Computed values

- the gas-phase dissociative ionization e⁻ + InEtCl → InEt⁺ + Cl + 2 e⁻: PBE0-D3(BJ)//ωB97X-D3(BJ) (remark: not checked against measurements) thermochemical threshold Eth(0 K) 9.80 eV